Calculations on rhombohedral Ra$_2$SbCl [R$\bar{3}$m] with r²SCAN+rVV10 yield an electron mass (in the ab plane) of 0.45 m_e and an electron mass (along c) of 0.40 m_e.
With r²SCAN+U, we obtain for tetragonal CsRa$_2$Cr$_2$F$_{11}$ [I4/mmm] a Curie Weiss temperature of -41 K.
With r2SCAN, we obtain for tetragonal MoNiAu$_2$ [P4mm] a states at the Fermi level per eV per atom of its element (Mo 4d) of 1.26, a states at the Fermi level per eV per atom of its element (Ni 3d) of 0.70 and a states at the Fermi level per eV per atom of its element (Au 5d) of 0.16.
Calculations on tetragonal Be(NO$_3$)$_2$·4H$_2$O [I$\bar{4}$2d] with r²SCAN+rVV10 yield a mean electron mass of 12.00 m_e.